First-principles data

Task: estimate the r2SCAN meta-GGA result for oxygen vacancy with incorporated fluorine near the interface between amorphous HfO2 and the amorphous In2O3 beneath it (1.0 Å from interface 1 on the amorphous HfO2 side) (remark: one site in one model; a lower structure may be missing; not checked against measurements).
Answer: binding energy (positive if bound) relative to a free F atom (Fermi level at the VBM of amorphous In2O3) 4.11 eV, binding energy (positive if bound) relative to a free F atom (Fermi level at mid-gap of amorphous In2O3) 4.67 eV and binding energy (positive if bound) relative to a free F atom (Fermi level at the CBM of amorphous In2O3) 5.24 eV

Task: estimate the r2SCAN meta-GGA result for the fluorine–oxygen-vacancy complex in the vicinity of the Si(001)–Al2O3 interface (0.2 Å into the amorphous Al2O3 from interface 1, the upper (001) face of Si against Al2O3) (remark: one site in one model; not checked against measurements).
Answer: binding energy (positive if bound) relative to a free F atom (charge 0 before and after) 4.03 eV, binding energy (positive if bound) relative to a free F atom (Fermi level at the VBM of Si) 4.82 eV, binding energy (positive if bound) relative to a free F atom (Fermi level at mid-gap of Si) 4.45 eV and binding energy (positive if bound) relative to a free F atom (Fermi level at the CBM of Si) 4.55 eV

Q: What does HISS give for an O vacancy with added F near the interface of amorphous HfO2 on amorphous InGaZn4O7 (0.6 Å into the amorphous InGaZn4O7 from interface 1) (remark: one site in one model; a nearby site is lower; a lower state of another sort isn't counted; includes a wider rearrangement of the stack; a lower structure may be missing; not checked against measurements)?
A: The binding energy (positive if bound) relative to a free F atom (Fermi level at the VBM of amorphous InGaZn4O7) is 2.18 eV, the binding energy (positive if bound) relative to a free F atom (Fermi level at mid-gap of amorphous InGaZn4O7) is 3.88 eV and the binding energy (positive if bound) relative to a free F atom (Fermi level at the CBM of amorphous InGaZn4O7) is 5.57 eV.

Q: What does HISS give for an O vacancy with added F near the interface of amorphous Al2O3 on amorphous InGaZn4O7 (0.2 Å into the amorphous InGaZn4O7 from interface 2) (remark: one site in one model; a lower structure may be missing; includes a wider rearrangement of the stack; not checked against measurements)?
A: The binding energy (positive if bound) relative to a free F atom (Fermi level at the VBM of amorphous InGaZn4O7) is 3.41 eV and the binding energy (positive if bound) relative to a free F atom (Fermi level at mid-gap of amorphous InGaZn4O7) is 5.10 eV.

Q: What does HSE06 hybrid DFT give for oxygen vacancy with incorporated fluorine near the interface between amorphous Al2O3 and the amorphous InGaZnO4 beneath it (0.7 Å from interface 2 on the amorphous InGaZnO4 side) (remark: one site in one model; not checked against measurements)?
A: The binding energy (positive if bound) relative to a free F atom (charge +1 before and after) is 7.36 eV.

Task: estimate the r2SCAN meta-GGA result for oxygen vacancy with incorporated fluorine near the interface between amorphous HfO2 and the amorphous InGa3Zn2O8 beneath it (1.0 Å from interface 1 on the amorphous HfO2 side) (remark: one site in one model; includes a wider rearrangement of the stack; a lower structure may be missing; not checked against measurements).
Answer: binding energy (positive if bound) relative to a free F atom (Fermi level at the VBM of amorphous InGa3Zn2O8) 3.24 eV, binding energy (positive if bound) relative to a free F atom (Fermi level at mid-gap of amorphous InGa3Zn2O8) 4.09 eV and binding energy (positive if bound) relative to a free F atom (Fermi level at the CBM of amorphous InGa3Zn2O8) 4.95 eV

Q: What does HISS give for an As dangling bond (backed by one Al, one Ga and one In) with added F near the interface of Al2O3 on As-terminated In0.5Ga0.5As(001) (in In0.5Ga0.5As, 0.8 Å from the lower As-terminated In0.5Ga0.5As(001)/Al2O3 interface (no. 2)) (remark: one site in one model; the defect moves or rebonds away from this site; the site was built around H, so may be tight; a lower structure may be missing; the passivant doesn't stay bonded at the defect; not checked against measurements)?
A: The binding energy (positive if bound) relative to a free F atom (Fermi level at the VBM of In0.5Ga0.5As) is 3.50 eV and the binding energy (positive if bound) relative to a free F atom (Fermi level at mid-gap of In0.5Ga0.5As) is 4.34 eV.

Task: estimate the HSE06 hybrid DFT result for defect complex of an oxygen vacancy and an added fluorine atom near the a-SiO2/a-InGaZnO4 heterointerface (model 2) (6.4 Å from interface 2 on the amorphous InGaZnO4 side) (remark: one site in one model; includes a wider rearrangement of the stack; a lower structure may be missing; not checked against measurements).
Answer: binding energy (positive if bound) relative to a free F atom (Fermi level at the VBM of amorphous InGaZnO4) 1.81 eV, binding energy (positive if bound) relative to a free F atom (Fermi level at mid-gap of amorphous InGaZnO4) 3.12 eV and binding energy (positive if bound) relative to a free F atom (Fermi level at the CBM of amorphous InGaZnO4) 4.43 eV

Task: estimate the HSE06 hybrid DFT result for oxygen vacancy with incorporated fluorine near the interface between amorphous HfO2 and the amorphous InGaZnO4 beneath it (1.0 Å from interface 1 on the amorphous InGaZnO4 side) (remark: one site in one model; not checked against measurements).
Answer: binding energy (positive if bound) relative to a free F atom (charge 0 before and after) 4.14 eV

Q: What does HSE06 hybrid DFT give for a Si dangling bond (backed by three O) with added F near the interface of SiO2 on Si(001) (model 4) (3.3 Å from interface 1 on the amorphous SiO2 side) (remark: one site in one model; the site was built around H, so may be tight; a lower structure may be missing; not checked against measurements)?
A: The binding energy (positive if bound) relative to a free F atom (charge 0 before and after) is 6.91 eV and the binding energy (positive if bound) relative to a free F atom (Fermi level at the CBM of Si) is 6.91 eV.

Task: estimate the r2SCAN meta-GGA result for an N vacancy with added F near the interface of pseudomorphic Al0.25Ga0.75N on GaN(0001) (1.6 Å deep in GaN, interface 1, Ga-face (0001) GaN/Al0.25Ga0.75N) (remark: one site in one model; not checked against measurements).
Answer: binding energy (positive if bound) relative to a free F atom (charge +2 before and after) 6.45 eV, binding energy (positive if bound) relative to a free F atom (charge +1 before and after) 4.04 eV, binding energy (positive if bound) relative to a free F atom (charge 0 before and after) 4.57 eV, binding energy (positive if bound) relative to a free F atom (Fermi level at the VBM of GaN) 6.33 eV, binding energy (positive if bound) relative to a free F atom (Fermi level at mid-gap of GaN) 5.15 eV and binding energy (positive if bound) relative to a free F atom (Fermi level at the CBM of GaN) 4.52 eV

Q: What does HISS give for a Si dangling bond with three C neighbors and an added F atom near the 4H-SiC(1-100)/SiO2 interface (Δz = 0.4 Å into 4H-SiC from interface 2) (remark: one site in one model; the site was built around H, so may be tight; a lower structure may be missing; not checked against measurements)?
A: The binding energy (positive if bound) relative to a free F atom (Fermi level at the VBM of 4H-SiC) is 3.59 eV, the binding energy (positive if bound) relative to a free F atom (Fermi level at mid-gap of 4H-SiC) is 5.42 eV and the binding energy (positive if bound) relative to a free F atom (Fermi level at the CBM of 4H-SiC) is 6.05 eV.

Task: estimate the HISS result for an O vacancy with added F near the interface of amorphous Al2O3 on bixbyite In2O3(001) (1.2 Å into the amorphous Al2O3 from interface 1) (remark: one site in one model; a lower structure may be missing; not checked against measurements).
Answer: binding energy (positive if bound) relative to a free F atom (Fermi level at the VBM of bixbyite In2O3) 2.33 eV, binding energy (positive if bound) relative to a free F atom (Fermi level at mid-gap of bixbyite In2O3) 4.10 eV and binding energy (positive if bound) relative to a free F atom (Fermi level at the CBM of bixbyite In2O3) 5.88 eV

Q: What does r2SCAN meta-GGA give for a Si dangling bond (backed by two Si and one O) with added F near the interface of HfO2/SiO2 on Si(001) (0.5 Å into the Si from interface 4, the lower (001) face of Si against SiO2) (remark: one site in one model; the site was built around H, so may be tight; a lower structure may be missing; not checked against measurements)?
A: The binding energy (positive if bound) relative to a free F atom (charge 0 before and after) is 6.36 eV, the binding energy (positive if bound) relative to a free F atom (Fermi level at the VBM of Si) is 6.36 eV, the binding energy (positive if bound) relative to a free F atom (Fermi level at mid-gap of Si) is 6.36 eV and the binding energy (positive if bound) relative to a free F atom (Fermi level at the CBM of Si) is 6.36 eV.

Q: What does HISS give for an O vacancy with added F near the interface of SiO2 on Si0.75Ge0.25(001) strained to Si (1.8 Å into the amorphous SiO2 from interface 1) (remark: one site in one model; not checked against measurements)?
A: The binding energy (positive if bound) relative to a free F atom (charge 0 before and after) is 4.57 eV and the binding energy (positive if bound) relative to a free F atom (Fermi level at the CBM of Si0.75Ge0.25) is 4.65 eV.

Task: estimate the HISS result for oxygen vacancy with incorporated fluorine near the interface between amorphous Al2O3 and the amorphous In3GaZn2O8 beneath it (2.2 Å from interface 1 on the amorphous Al2O3 side) (remark: one site in one model; a nearby site is lower; a lower state of another sort isn't counted; a lower structure may be missing; not checked against measurements).
Answer: binding energy (positive if bound) relative to a free F atom (Fermi level at the VBM of amorphous In3GaZn2O8) 2.99 eV, binding energy (positive if bound) relative to a free F atom (Fermi level at mid-gap of amorphous In3GaZn2O8) 4.59 eV and binding energy (positive if bound) relative to a free F atom (Fermi level at the CBM of amorphous In3GaZn2O8) 6.18 eV